Calculated properties

RPBE//rev-vdW-DF2 run on MoO(OH)I₂* dissociation into MoOI₂* and OH* on Mo(111) finished: activation energy (Ea) relative to the adsorbed reactant state = 0.23 eV
optB88-vdW//rev-vdW-DF2 run on H atom transfer from adsorbed CH₂OH to the Al-terminated NiAl(100) surface, leaving HCHO* (remark: the same calculation in rev-vdW-DF2 missed its lab check) finished: activation energy (Ea) relative to the adsorbed reactant state = 0.44 eV
rev-vdW-DF2 run on the reaction CH3OH* → CH3O* + H* on Rh(100) (remark: this method missed its lab check) finished: activation energy (Ea) relative to the adsorbed reactant state = 0.46 eV, transition-state energy relative to the gas-phase reactant = -0.20 eV
rev-vdW-DF2 run on the reaction C2H5* → CH3* + CH2* on Al/Cu-terminated θ-CuAl2(101) (remark: this method missed its lab check) finished: activation energy (Ea) relative to the adsorbed reactant state = 1.98 eV
r²SCAN+rVV10//rev-vdW-DF2 run on reaction Ir(hfac)(CO)2* → Ir(CO)2* + hfac* on Ir(111) precovered with 4.3 C2H5 per nm², 1.61 nm² cell, hfac: hexafluoroacetylacetonate (remark: the same calculation in rev-vdW-DF2 missed its lab check on clean surfaces' barriers; the barrier may be too high, as the path starts above the reactants' lowest state) finished: activation energy (Ea) relative to the adsorbed reactant state = 1.92 eV
RPBE//rev-vdW-DF2 run on Ru(cyclo[C(CHCH₃)CHCHCHCHCH])(chd)* dissociation on Ru(0001) (forming Ru(chd)* + cyclo[C(CHCH₃)CHCHCHCHCH]*), chd: 1,3-cyclohexadiene (remark: an adsorbate's ring lies on the surface, and has nearly left its metal; the barrier may be too low, as DFT didn't follow the whole path) finished: activation energy (Ea) relative to the adsorbed reactant state = 0.35 eV
RPBE//rev-vdW-DF2 run on reaction Co(iPr-amd)2* → Co(iPr-amd)* + iPr-amd* on Si-terminated CoSi2(111) precovered with 4.0 CH3 per nm², 1.49 nm² cell, iPr-amd: N,N'-diisopropylacetamidinate (remark: the surface itself rearranges; the program warned about an electronic state; a lower path may have been missed; DFT didn't follow the whole path; may be bound too weakly, as this method favours another spin; the reactant is unbound in this method, so this means little) finished: activation energy (Ea) relative to the adsorbed reactant state = 4.27 eV